Computed values

- hydrazinium cadmium sulfate [P$\bar{1}$]: r2SCAN+rVV10 hole effective mass at 21 degrees from the direction perpendicular to the ab plane 1.5 m_e, hole effective mass m$_{h}$* at 15° from the b* axis 4.7 m_e, hole eff. mass (8° from a) 10 m_e